According to PBEsol, ordered TiGe$_{0.5}$Si$_{0.5}$ (Pmma) has a compression modulus of 117 GPa.
At the MACE-MPA-0 (machine-learned potential) level, ordered Cs$_{0.25}$Rb$_{0.75}$O (C2) shows a compression modulus of 23 GPa.